{"compound": "orthorhombic Al2In4P5As", "space_group": "Pmm2", "system": "Pb substitutional on Al (site 1 of 2), 1/4 substitution", "method": "DFT (r2SCAN)", "remark": "doubtful", "net spin moment of the cell [μB]": 0.500, "largest spin moment on one atom [μB]": 0.056}